Within HISS, Zr2TiC3 (Immm) is found to have a density of states within about 0.2 eV of the Fermi level of 0.089 states/eV per atom.
Within BEEF-vdW, Co2NiSi3 (C2/m) is found to have a volume of 11.3 Å³/atom.
Within r2SCAN meta-GGA, TiTaNb2Mo4 (R-3m) (lattice parameters set to TiTaW2Mo4 values) is found to have a phonon-limited resistivity at 300 K of 11.2 μΩ cm.
Within GGA-PBEsol, YNiB2 (Amm2) (at 2 gigapascals) (remark: without LO-TO splitting) is found to have a highest zone-center phonon frequency of 1020 cm-1.
Ru2CoAl3 (P-3m1) was studied in AM05, where its formation energy equals -0.62 eV/atom.
Within PET-OMAD-S (machine-learned potential), MgBe3Se3Te (Pmm2) is found to have a bulk modulus of 63 GPa.
LaCu3 (R-3m) was studied in GGA-PBEsol, where its formation energy equals -0.12 eV/atom.
Within GGA-PBEsol, NiCu3 (P4/mmm) is found to have a resistivity times mean free path, ρλ (in the basal plane) of 6.549 10⁻¹⁶ Ω m², a resistivity times mean free path, ρλ (along c) of 8.255 10⁻¹⁶ Ω m² and an energy relative to the I4/mmm structure of -0.12 meV/atom.